DFT results

With r2SCAN, we obtain for t-phase HfO2 (space group P42/nmc) with 3.12 cation% Te (zero pressure, one Hf31TeO64 SQS) (remark: not checked against measurements; the tetragonal cell is distorted, and is tetragonal only on average) a theoretical band gap (counting any defect levels) of 4.0 eV.

Calculations on Au on Ga's site in zinc-blende GaP in F-43m (net spin 1 μB at charge -1 and 0 μB at charge -2) with HSE06 yield a transition level above valence band (-1/-2) of 1.02 eV and a transition level below conduction band (-1/-2) of 1.24 eV.

Calculations on gaseous Rh(EtCp)(CO)⁻ (doublet, anion of: carbonyl(ethylcyclopentadienyl)rhodium) with ωB97X-D3(BJ) yield a shortest Rh-C distance (center to ligand) of 1.803 Å, a longest Rh-C distance (center to ligand) of 2.372 Å and a C-Rh-EtCp angle of 151 degrees.

With rev-vdW-DF2, we obtain for AlCl overlayer on Ni(111) (cell cross-section 0.85 nm^2) a work function (1.2 per nm²) of 5.59 eV, a mean Bader charge per adsorbate (1.2 per nm²) of 1.00 e, a work function (3.5 per nm²) of 4.66 eV, a mean Bader charge per adsorbate (3.5 per nm²) of 0.96 e, a work function (4.7 per nm²) of 4.95 eV and a mean Bader charge per adsorbate (4.7 per nm²) of 0.98 e.

Calculations on a vacancy of Hf next to interstitial H in monoclinic HfO2 in P21/c (in its lowest form at each charge) with HSE06 (remark: not checked against measurements) yield a lowest principal value of the elastic dipole (positive if it expands the crystal) (charge -1, Fermi level at the valence band top) of -5.0 eV, a middle principal value of the elastic dipole (positive if it expands the crystal) (charge -1, Fermi level at the valence band top) of 0.3 eV and a highest principal value of the elastic dipole (positive if it expands the crystal) (charge -1, Fermi level at the valence band top) of 8.1 eV.

With r2SCAN+rVV10, we obtain for the reaction Ni(CO)4 → Ni(CO)3* + CO* (dissociative adsorption) on Ru(0001) clean surface (periodic surface cell, 1.01 nm²) (remark: other bonds change too) a Ni-C distance at the transition state (a bond that the reaction breaks) of 2.05 Å and a lower bound on the transition state's imaginary frequency of 40 cm-1.

With B2GP-PLYP-D3(BJ)//ωB97X-D3(BJ), we obtain for the gas-phase EI fragmentation pathway Ta(O)H2 + e⁻ → Ta(O)H + H⁺ + 2e⁻ (remark: not checked against measurements; a ground state's spin is unsure) a thermochemical threshold energy at 0 K of 16.82 eV.

Calculations on Y/Nb co-doped tetragonal ZrO2 (P42/nmc) with 12.5% Y and 12.5% Nb on the cation sites (zero pressure, one Zr24Y4Nb4O64 SQS) with LDA (remark: not checked against measurements) yield a mean optical permittivity of 5.57.

With harmonic transition-state theory on optB88-vdW//rev-vdW-DF2, we obtain for the reaction CH3CHC* → CH2CHC* + H* on Si-terminated TaSi2(10-12) (remark: the same calculation in rev-vdW-DF2 missed its lab check on barriers; the surface itself rearranges) a log10 of the backward rate constant in s⁻¹ (300 °C, per site at unit coverages) of 5.2.

With LAK + Boltzmann transport with a constant mean free path, we obtain for SnNbNi2 in No. 225 (crystal structure from r2SCAN) (remark: the same calculation in r2SCAN missed its lab check; the lattice has imaginary phonons at 295 K in one or more functionals) an apparent carrier density from the size of the mean Hall coefficient at 295 K of 2.20 ×10²² cm⁻³ and a Hall mobility at 295 K per nm of mean free path of 2.32 cm²/(V s).

Calculations on Cl replacing Ni at the coincidence interface of NiAl(110) with O-terminated α-quartz SiO2(0001) (solute occupying the most open Ni site, one per 1.74 nm², surface cells matched 15:8, rotated by 30°, SiO2 strained 2.9% and 0.8%) with r2SCAN (remark: not checked against measurements; an idealized interface, with no sites tried inside the SiO2; the partner has distorted; the solute relaxes over 1 Å off that site) yield a segregation energy from a substitutional site in bulk NiAl (negative if bound) of -4.68 eV.

With optB88-vdW//rev-vdW-DF2, we obtain for Sc(C2H5)Cl2* → ScCl2* + C2H5* on Al/Sc-terminated Al3Sc(111) (remark: this method puts whole depositions too far uphill) a reaction energy (each species adsorbed separately) of 0.13 eV.

With ωB97M-V//ωB97X-D3(BJ), we obtain for gas-phase IrS homolysis to Ir and S (remark: not checked against measurements; includes a large, rough spin-orbit shift) a bond dissociation energy at 0 K of 4.05 eV.

Calculations on a two-atom system of uncharged Co and Xe in free space (unrestricted formalism, lowest electronic state obtained) with scalar-relativistic r2SCAN (remark: spin-contaminated, so the true ground state's may differ) yield a net number of unpaired spins (2 Å apart) of 1.

Calculations on the gas-phase dissociative ionization e⁻ + SnCl2(OiPr) → SnCl2 + OiPr⁺ (rearranged) + 2 e⁻ with B2GP-PLYP-D3(BJ)//ωB97X-D3(BJ) (remark: not checked against measurements) yield a thermochemical threshold energy at 0 K of 7.01 eV.

With PBEsol on r2SCAN+rVV10 geometries, we obtain for a vacuum-separated HfO2 (-111) slab containing 6 cation layers and constructed from the monoclinic structure (space group P21/c) (no surface passivation, Nd incorporated mid-film on Hf sites, 2 per 44 Å² cell along with 1 oxygen vacancy) (remark: not checked against measurements) a solution energy (taking up hexagonal Nd2O3 and giving off monoclinic HfO2) of 0.898 eV per Nd and a magnitude of the change on doping in the vacuum-level step of 0.39 eV.

Calculations on the gas-phase reaction PH2(NEt2) → PH2(NHEt) + C2H4 with transition-state theory on r2SCAN-D4//PBE0-D3(BJ) (remark: not checked against measurements) yield a log10 of the high-pressure rate constant in s⁻¹ (200 °C) of -16.7, a log10 of the high-pressure rate constant in s⁻¹ (300 °C) of -11.4 and a log10 of the high-pressure rate constant in s⁻¹ (400 °C) of -7.7.

Calculations on Si on As's site next to interstitial H in zinc-blende GaAs in F-43m (charge 0, atom: Si with 1 H at 1.53 Å and 3 Ga at 2.38 Å, part of the defect) with r2SCAN yield a Bader charge of Si (ground state) of 0.37 e.

Calculations on Ru2Al3(110) surface (Os2Al3 prototype) with one hydrogen adatom per simulation cell (A = 155 Å² per surface cell) with r2SCAN (remark: not checked against measurements) yield a fraction of reflected electrons that keep their in-plane wavevector of 0.82 and a fraction of electrons reflected into another band of 0.41.

With rev-vdW-DF2, we obtain for the reaction C2H6* → 2 CH3* on Si-terminated C49-TiSi2(021) (axes a < c < b) (remark: not checked against measurements) a reaction energy (each species adsorbed separately) of -1.00 eV.

With LAK ΔSCF on r2SCAN geometries, we obtain for a random atom in Ga-Zn-O in the amorphous phase (Ga:Zn at. ratio 5:1) (in the absence of defects) (remark: not checked against measurements; a learned potential made the glass) a core-level Ga 2p binding-energy shift (relative to its element's mean in the defect-free film, mean over 4 sites) of -0.06 eV, a core-level Ga 2p binding-energy shift (relative to its element's mean in the defect-free film, lowest of 4 sites) of -0.41 eV, a core-level Ga 2p binding-energy shift (relative to its element's mean in the defect-free film, highest of 4 sites) of 0.21 eV, a scatter (1σ) of the core-level Ga 2p binding-energy shift (over 4 sites) of 0.26 eV, a core-level O 1s binding-energy shift (relative to its element's mean in the defect-free film, mean over 16 sites) of 0.05 eV and a core-level O 1s binding-energy shift (relative to its element's mean in the defect-free film, lowest of 16 sites) of -0.99 eV.

With HSE06 on r2SCAN geometries, we obtain for an O atom (bonded to 2 In and 1 Ga; to 3 In and 1 Ga without the defect; 3.10 Å from the defect) at an O vacancy holding one H (charge -1; as H on metal; the missing O was bonded to 3 In and 1 Zn; nearest metals In at 2.1 Å, Zn at 2.3 Å, In at 2.5 Å, In at 2.8 Å and Ga at 3.0 Å) in amorphous InGaZnO4 (remark: such values missed their lab check; a learned potential made the glass; it may ionize in a larger cell; metals trap two of the electrons, and in HSE06 such forms are almost never as stable as charge +1; includes a lasting rearrangement of the glass) a quadrupole coupling C_Q of ¹⁷O of 4.02 MHz.

With r2SCAN ΔSCF on r2SCAN+rVV10 geometries, we obtain for an O atom (bonded to C; one of 3 alike) of intact adsorbed W(CO)6 on clean Mo(110) surface (θ = 0.89 nm⁻²) (remark: its lab check passed, but had no case like this; partly dissociated, with a bond stretched by over 18%; a charge-transfer final state, so the main line may lie higher) a core-level O 1s binding energy (from the Fermi level, calibrated to one measured line) of 532.63 eV.

Calculations on gaseous CrO2Cl (name: chlorodioxochromium) with CCSD(T)//ωB97X-D3(BJ) (remark: not checked against measurements; a large triples correction; spin-contaminated) yield a vertical ionization energy of 10.30 eV and an adiabatic ionization energy of 10.09 eV.